DFT results

amorphous Al2O3 with a surface OH density of 7.2 nm⁻², surface Al atom (bonded to 5 O, and to O of the adsorbate; 1.9 Å below the adsorbate-free surface's top heavy atom) beside intact adsorbed SiMe3(OEt), coverage 0.90 per nm² / r2SCAN on r2SCAN+rVV10 geometries (remark: one small patch, and a learned potential made the glass; the surface is metastable, as it has a lower form) / Q_Bader of Al (ground state): 2.52 e / Bader atomic charge q(Al) in the core-hole final state, hole charge counted: 2.97 e
B-Ta2O5, substitutional Bi on the Ta site / DD-RSH-CAM / nearest-neighbor Bi-O distance (charge state +2): 1.96 Å / displacement of Bi from the lattice site in charge state +2: 0.27 Å / nearest-neighbor Bi-O distance (charge state +1): 2.00 Å / displacement of Bi from the lattice site in charge state +1: 0.17 Å / nearest-neighbor Bi-O distance (charge state 0): 1.97 Å / displacement of Bi from the lattice site in charge state 0: 0.06 Å
amorphous In-Zn oxide (In:Zn = 5:1), In atom (bonded to 6 O; 3.23 Å from the defect) at interstitial H (charge +1; as a hydroxyl; nearest metals In at 2.6 Å, In at 2.7 Å, In at 2.9 Å, In at 3.0 Å and In at 3.2 Å) / LAK on r2SCAN geometries (remark: such values missed their lab check, which had only other elements; a learned potential made the glass; the sign means little, as η is near 1) / ¹¹⁵In NQCC (C_Q): 180 MHz
SiI3N(CH3)2 adsorbed on the Si-terminated Mo5Si3(110) surface / r2SCAN+rVV10//rev-vdW-DF2 (remark: the same calculation in rev-vdW-DF2 missed its lab check) / adsorption energy (negative values indicate binding): -1.04 eV / formation energy referenced to gas-phase CH4, NH3, SiH4, HI and H2: -1.57 eV